We ran r²SCAN on the (10-12) surface of LaInTeO6 in P-31c (ending in O over 2 O) and found that its surface formation energy is 1.0 J/m^2.

When a chemically disordered alloy of (MgₓNi₁₋ₓ)₂Si (x = 0.619) in Fm3̄m is calculated with r²SCAN (remark: The cell didn't keep the structure that is given, since its atoms moved up to 2.8 Å from their sites and it was strained by 13%, so its values are those of a distorted form), the enthalpy of mixing is 64.5 meV/atom, the Ω (regular solution model) is 0.410 eV per shared site, the calculated density is 3.57 g/cc and the volume in excess of the Vegard's law prediction is -6.1 %.

We ran r²SCAN on a neutral hafnium vacancy in monoclinic HfO₂ (Hf-rich) and found that its defect formation enthalpy ΔHf is 15.5 eV.

When an interstitial iron atom in zinc-blende CdS is calculated with r2SCAN with HSE06 band edges (remark: further charges may be stable), the (+3/+2) defect level above the top of the valence band is 0.35 eV, the (+3/+2) defect level below the bottom of the conduction band is 1.76 eV, the (+2/+1) defect level above the top of the valence band is 1.49 eV and the (+2/+1) defect level below the bottom of the conduction band is 0.62 eV.

When the (001) tetragonal TiAgLaO₄ surface in P4/nmm (top layer Ag, then O, from the bulk band edges) is calculated with r²SCAN, the ionization potential is 5.7 eV.

When the (110) tetragonal Co₄Si surface in I4/m (top layer Co, then Co and Co and, on the other side, top layer Si, then Co) is calculated with r²SCAN, the average surface energy is 2.28 J/m^2 and the mean tensile surface stress averaged over in-plane directions is 2.4 N/m.

When the (100) orthorhombic GaMnBiO₅ surface in Pbam (top layer BiO₂, then GaO₂, from the bulk band edges) is calculated with r2SCAN+U, the E_vac − E_CBM is 4.4 eV.

We ran HSE06 on the (110) monoclinic SrGe₂F₆ surface in C2/m (top layer F, then Sr, from the bulk band edges) and found that its E_vac − E_CBM is 1.2 eV.

When the (201̄) monoclinic Zn₂Ba surface in C2/c (top layer Zn, then Ba) is calculated with r²SCAN, the outward displacement of the outermost Zn atoms relative to the slab centre is -0.36 angstrom.

When the (100) elpasolite YNaCs₂Cl₆ surface (top layer a half layer of Cs₂Cl₂, then NaYCl₄) is calculated with r2SCAN+rVV10, the azimuthally averaged tensile surface stress is 0.1 N/m.

When a neutral oxygen vacancy in orthorhombic Ta₂SrBaO₇ in Immm (site 4h at 0 0.21 0.5, O-rich) is calculated with r²SCAN, the defect formation energy without geometry optimisation is 6.75 eV and the change in net magnetic moment is 0.0 Bohr magnetons.

When the (210) cubic CsBC₃BrF₉ surface in P2₁3 (top layer F (out of CsBF₂), then F (out of CF₄), CF (out of C₂F), F (out of 4 F), F, C, F (out of BF), B (out of BF), CsBr₂F₂, F, CF, 3 F (out of 4 F), C (out of C₂F), CF₃ (out of CF₄), CsBF₂, C₂F₂, CsBF (out of CsBF₂) and CF₄, from the bulk band edges) is calculated with HSE06, the ionization potential is 8.6 eV.

We ran HSE06 on the (001) surface of MgCdGe2As4 in I-4 (ending in half a plane of As over CdGe, from the bulk band edges) and found that its ionization potential is 5.4 eV.

We ran r2SCAN+rVV10 on orthorhombic CrSBr in Pmmn and found that its net moment μ_net of the free-standing layer is 3 μB per formula unit, its layer thickness between outermost atomic planes is 5.61 angstrom, its lattice strain on going from bulk to free-standing monolayer is -0.2 %, its interlayer distance in the bulk crystal is 7.96 angstrom and its minimum interlayer atom–atom distance is 3.80 angstrom.

We ran r²SCAN on the (110) cubic La₄Ge₃ surface in I4̄3d (top layer Ge, then LaGe and, on the other side, top layer LaGe, then 2 La) and found that its average surface energy is 1.12 J/m^2 and its mean tensile surface stress averaged over in-plane directions is 0.2 N/m.

When a neutral oxygen vacancy in rhombohedral Ru₂SrO₈ in R3̄ (site 18f at 0.06 0.26 0.61, O-rich) is calculated with r²SCAN, the change in net magnetic moment is 2 Bohr magnetons.

We ran r2SCAN+rVV10 on SnAsSe4 in C2/m and found that its mean atomic volume is 25 A^3/atom.

When the (001) monoclinic MoTbO₄F surface in P2₁/c (top layer O, then F (out of OF), O (out of OF) and Mo) is calculated with r²SCAN, the surface formation energy is 0.7 J/m^2.

When Hf vacancy in HfZrO4 in P21 is calculated with HSE06 (remark: further charges may be stable), the (−1/−2) defect level above the top of the valence band is 1.78 eV, the (−1/−2) defect level below the bottom of the conduction band is 3.95 eV, the (−2/−4) defect level above the top of the valence band is 1.96 eV and the (−2/−4) defect level below the bottom of the conduction band is 3.77 eV.

When a chlorine substitutional on oxygen in trigonal CsNO₂ in P3₁21 is calculated with DD-RSH-CAM, the (+1/0) defect level above the top of the valence band is 2.06 eV and the (+1/0) defect level below the bottom of the conduction band is 5.64 eV.

We ran r2SCAN+rVV10 with HSE06 band edges on an oxygen substitutional on antimony in cubic ordered GaSb₀.₂₅As₀.₇₅ in P4̄3m (in the growth that favours it most) and found that its E_form at the VBM (q = +1) is 1.73 eV, its E_form at the VBM (q = 0) is 2.40 eV and its E_form at the VBM (q = -1) is 2.87 eV.

When the complex formed by a boron substitutional on silicon and a carbon substitutional on silicon in low quartz (SiO₂) is calculated with HSE06 (remark: some electrons of C_Si(-2) may be the host's own; the host may rearrange around C_Si(-2)), the binding energy of the complex (Fermi level at the conduction band minimum, energy released on pairing) is -0.49 eV.

When S on Zn's site in cubic ZnIn2S4 in Fd-3m is calculated with r2SCAN with HSE06 band edges (remark: further charges may be stable), the (−1/−2) defect level above the top of the valence band is 1.95 eV and the (−1/−2) defect level below the bottom of the conduction band is 0.41 eV.

When a vacancy of O next to a vacancy of O in Si2N2O in Cmc21 is calculated with PBE0 (remark: v_O–v_O(+4) may not be converged), the binding energy of the complex (V_O⁺² + V_O⁺² -> (V_O-V_O)⁺⁴, energy released on pairing) is -1.83 eV.